{"compound": "AlGaHgGeAs4", "space_group": "I-4", "system": "bands: hse06, direction: fastest, kelvin: 300, field: 32, length: 50", "method": "ensemble Monte Carlo (on r2SCAN's valleys corrected by HSE06)", "mean velocity of electrons over their first 50 nm at 32 kV/cm [10⁷ cm/s]": 4.28, "electron mobility along the field by Monte Carlo [cm²/(V s)]": 13000}